First-principles data

We ran DD-RSH-CAM on Sn on Se's site in Ge4Se3S (space group P-1) (an ordered alloy, on the 2i site with 3 Ge neighbours at a mean 2.57 Å) and found that its nearest-neighbor Sn-Ge distance (charge state +4) is 2.70 Å, its displacement of Sn from the lattice site in charge state +4 is 1.74 Å, its nearest-neighbor Sn-Ge distance (charge state +2) is 2.69 Å, its displacement of Sn from the lattice site in charge state +2 is 0.69 Å, its nearest-neighbor Sn-Ge distance (charge state 0) is 2.70 Å and its displacement of Sn from the lattice site in charge state 0 is 0.17 Å.